First-principles data

aqueous oxidation of the Si-Si bond of SiH3-SiH3 (a cluster model of silicon) by HO2⁻, 3 further explicit waters, etchant at 1 mol/L, an alternative to the lowest path found, multistep oxidation by DLPNO-CCSD(T)/CBS//B3LYP-D4 plus ωB97M-V/SMD solvation (remark: this method missed its lab check) => largest free energy barrier at 25 °C measured from the reactants or any preceding minimum 45.9 kJ mol⁻¹